Computed values

Compound & System & Method & Remark & Result \\
\hline
Ga-Zn-O in the amorphous phase (Ga:Zn at. ratio 5:1) & O atom (bonded to 1 Ga and 2 Zn; 3.96 Å from the defect) at an O vacancy holding one H (charge +1; as H on metal; the missing O was bonded to 3 Ga; nearest metals Ga at 1.7 Å, Ga at 2.7 Å, Ga at 2.8 Å, Ga at 3.1 Å and Ga at 3.4 Å) & LAK on r2SCAN geometries & such values missed their lab check; a learned potential made the glass & ¹⁷O quadrupolar coupling constant C_Q 4.60 MHz \\
In-Ga-O in the amorphous phase (In:Ga at. ratio 1:2) & O atom (bonded to 2 In and 2 Ga at 1.85 to 2.62 Å), defect-free, quenched sample 3 & HSE06 on r2SCAN geometries & such values missed their lab check; a learned potential made the glass & ¹⁷O quadrupolar coupling constant C_Q 4.83 MHz \\
amorphous indium gallium zinc oxide with an atomic ratio of In:Ga:Zn = 1:3:6 & O atom (bonded to 4 Zn at 1.94 to 2.02 Å), defect-free, quenched sample 7 & DFT-r2SCAN & such values missed their lab check; a learned potential made the glass & ¹⁷O quadrupolar coupling constant C_Q 2.31 MHz; quadrupolar asymmetry parameter η_Q 0.59 \\
In-Zn-O in the amorphous phase (In:Zn at. ratio 5:1) & O atom (bonded to 5 In at 2.12 to 2.62 Å), defect-free, quenched sample 4 & DFT-r2SCAN & such values missed their lab check; a learned potential made the glass & ¹⁷O quadrupolar coupling constant C_Q 3.72 MHz; quadrupolar asymmetry parameter η_Q 0.65 \\
amorphous indium gallium zinc oxide with an atomic ratio of In:Ga:Zn = 1:4:1 & O atom (bonded to 2 In, 1 Ga and 1 Zn; 3.21 Å from the defect) at an O vacancy holding one H (charge +1; as H on metal; the missing O was bonded to 2 Ga and 1 Zn; nearest metals Zn at 1.6 Å, Ga at 1.7 Å, Ga at 3.1 Å, Ga at 3.1 Å and Ga at 3.3 Å) & HSE06 on r2SCAN geometries & such values missed their lab check; a learned potential made the glass & ¹⁷O quadrupolar coupling constant C_Q 1.86 MHz \\
Ga-Zn-O in the amorphous phase (Ga:Zn at. ratio 1:2) & O atom (bonded to 1 Ga and 3 Zn; 3.76 Å from the defect) at interstitial H (charge -1; as a hydroxyl; nearest metals Zn at 2.2 Å, Zn at 2.4 Å, Zn at 2.4 Å, Zn at 2.5 Å and Zn at 2.6 Å) & DFT-r2SCAN & such values missed their lab check; a learned potential made the glass; metals trap two of the electrons, and in HSE06 such forms are almost never as stable as charge +1; includes a lasting rearrangement of the glass & ¹⁷O quadrupolar coupling constant C_Q 2.59 MHz; quadrupolar asymmetry parameter η_Q 0.39 \\
In-Zn-O in the amorphous phase (In:Zn at. ratio 1:1) & O atom (bonded to 4 In; 2.84 Å from the defect) at an O vacancy holding one H (charge +1; as H on metal; the missing O was bonded to 2 In and 2 Zn; nearest metals Zn at 1.9 Å, In at 2.1 Å, Zn at 2.6 Å, In at 3.0 Å and In at 3.6 Å) & DFT-r2SCAN & such values missed their lab check; a learned potential made the glass & ¹⁷O quadrupolar coupling constant C_Q 1.41 MHz; quadrupolar asymmetry parameter η_Q 0.68 \\
amorphous In-Ga-Zn oxide (In:Ga:Zn = 1:2:1) & O atom (bonded to 1 In, 1 Ga and 1 Zn; 3.22 Å from the defect) at an O vacancy holding one H (charge -1; as H on metal; the missing O was bonded to 1 In and 2 Ga; nearest metals Ga at 1.9 Å, Ga at 1.9 Å, Zn at 3.0 Å, Ga at 3.1 Å and Ga at 3.2 Å) & HSE06 on r2SCAN geometries & such values missed their lab check; a learned potential made the glass; it may ionize in a larger cell; metals trap two of the electrons, and in HSE06 such forms are almost never as stable as charge +1; includes a lasting rearrangement of the glass & ¹⁷O quadrupolar coupling constant C_Q 6.52 MHz \\
amorphous indium gallium zinc oxide with an atomic ratio of In:Ga:Zn = 3:2:1 & O atom (bonded to 1 In and 2 Ga; 2.72 Å from the defect) at an O vacancy holding one H (charge -1; as H on metal; the missing O was bonded to 2 In and 1 Ga; nearest metals Ga at 1.7 Å, In at 1.8 Å, In at 2.2 Å, Ga at 3.1 Å and Ga at 3.4 Å) & DFT-r2SCAN & such values missed their lab check; a learned potential made the glass; it may ionize in a larger cell; metals trap two of the electrons, and in HSE06 such forms are almost never as stable as charge +1 & ¹⁷O quadrupolar coupling constant C_Q 5.70 MHz; quadrupolar asymmetry parameter η_Q 0.20 \\
In-Ga-O in the amorphous phase (In:Ga at. ratio 1:1) & O atom (bonded to 4 In; 3.24 Å from the defect) at an O vacancy (charge +2; the missing O was bonded to 3 In; nearest metals In at 2.7 Å, In at 2.7 Å, Ga at 2.8 Å, In at 2.9 Å and In at 3.2 Å) & HSE06 on r2SCAN geometries & such values missed their lab check; a learned potential made the glass & ¹⁷O quadrupolar coupling constant C_Q -2.30 MHz \\
In-Zn-O in the amorphous phase (In:Zn at. ratio 1:3) & O atom (bonded to 1 In and 3 Zn at 1.88 to 2.14 Å), defect-free, quenched sample 5 & HSE06 on r2SCAN geometries & such values missed their lab check; a learned potential made the glass & ¹⁷O quadrupolar coupling constant C_Q -2.87 MHz \\
amorphous In-Ga oxide (In:Ga = 3:1) & O atom (bonded to 2 In and 1 Ga; 2.73 Å from the defect) at interstitial H (charge -1; as H on metal; nearest metals Ga at 1.7 Å, In at 2.3 Å, Ga at 2.9 Å, Ga at 3.2 Å and In at 3.3 Å) & DFT-r2SCAN & such values missed their lab check; a learned potential made the glass; usually not the lowest form at this charge & ¹⁷O quadrupolar coupling constant C_Q 5.20 MHz; quadrupolar asymmetry parameter η_Q 0.42 \\